First-principles data

According to r2SCAN+rVV10, the reaction O-H* + Ru(acac)3 → O-Ru(acac)2* + Hacac (Ru(acac)3 = tris(acetylacetonato)ruthenium) at a full inhibitor layer of acetic acid (bound by AcOH + OH* → C2H3O2* + H2O; 0.7 per nm²) on methylated amorphous SiO2 (a model of SiOCH), with 2.8 Si-CH3 and 1.4 OH per nm² (1.45 nm² cell) (remark: not checked against measurements; crowded by its periodic images; one patch of a glass that a learned potential made; the slab may have a lower form) has a ΔE‡ (from the adsorbed state) of 2.35 eV.
According to optB88-vdW//r2SCAN+rVV10, the reaction pyrrole → NC4H4* + H* (by N-H scission) on amorphous Al2O3 film surface with an areal OH density of 7.2/nm² (slab cell with a surface area of 1.11 nm²) (remark: r2SCAN+rVV10 missed its lab check on barriers; includes a surface proton's move; one patch of a glass that a learned potential made; the slab has a lower form) has a ΔE‡ (from the adsorbed state) of 1.46 eV.
At the r2SCAN+rVV10 level, the reaction Si-H* + TaCl5 → Si-TaCl4* + HCl (ligand exchange on a hydrogen-ended surface) on Si(100)-(2×1), with one H on each dimer atom (1.18 nm² cell) (remark: not checked against measurements) shows a transition-state energy above the adsorbed reactants of 1.36 eV, an energy of the transition state with respect to the infinitely separated reactants of 0.59 eV, an E(TS) − E(adsorbed products) of 0.20 eV and an overall barrier for reaction and desorption, taken as the largest uphill energy difference from any earlier to any later state of 1.36 eV.
At the ωB97M-V//r2SCAN+rVV10 level, the reaction Si-H* + HfCl4 → Si-HfCl3* + HCl (ligand exchange on a hydrogen-ended surface) on Si0.5Ge0.5(100)-(2×1), with one H on each dimer atom (1.22 nm² cell) (remark: not checked against measurements; one random arrangement of the alloy) shows a transition-state energy relative to the adsorbed state of 1.81 eV, a TS energy vs. separated reactants of 1.24 eV, a reverse activation barrier measured from the adsorbed final state of 0.26 eV and an energetic span of the reaction path, desorption included (largest rise from any state to a later one) of 1.95 eV.
At the RPBE//r2SCAN+rVV10 level, the ligand transfer F* + BBr3 → Br* + BFBr2, which hands Br to a top Al atom (originally bonded to 5 F) on fivefold-coordinated site on the α-AlF3 (01-12) surface (A = 1.92 nm² per surface cell) (remark: r2SCAN+rVV10 missed its lab check on barriers; a lower path may exist) shows a ΔE‡ relative to the adsorbed state of 0.37 eV, an ETS relative to the separated reactants of 0.64 eV and a reverse reaction barrier with the products still adsorbed of 0.60 eV.
According to ωB97M-V//r2SCAN+rVV10, the reaction O-H* + HfCp(OMe)3 → O-Hf(C5H5)(OMe)2* + MeOH (HfCp(OMe)3 = (cyclopentadienyl)trimethoxohafnium) on β-Si3N4(0001) with 6.0 OH and 6.0 NH per nm² (1.50 nm² cell) (remark: r2SCAN+rVV10 missed its lab check on barriers; the slab has a lower form) has a ΔE‡ (from the adsorbed state) of 0.32 eV and an apparent activation energy relative to the separated reactants of -0.98 eV.